Within GAM, Cd₂SSe₂TeZn₂ [P1] (remark: doubtful: it includes the strain energy of another functional's geometry) is found to have a Zn₄SSe₂Te–Cd₄SSe₂Te mixing energy (I4̄ endmembers as reference) of 6.040 meV per atom.